Computed values

## amorphous InGaZnO4 (a-InGaZnO4), O atom (neighbours Ga at 1.85 Å (which has 4 O), Ga at 1.89 Å (4 O), In at 2.15 Å (6 O); 2.51 Å from the defect) at an O vacancy (charge +2; the missing O was bonded to 2 Ga and 1 Zn; nearest metals Zn at 1.6 Å, Ga at 2.3 Å, Ga at 2.3 Å, Ga at 2.6 Å and Ga at 3.2 Å)
r²SCAN ΔSCF results
remark: not checked against measurements; a learned potential made the glass; without the cell's charged background, about 0.2 eV higher per unit of positive charge
O 1s core-level shift (CLS) from the mean O binding energy in the pristine film: 0.75 eV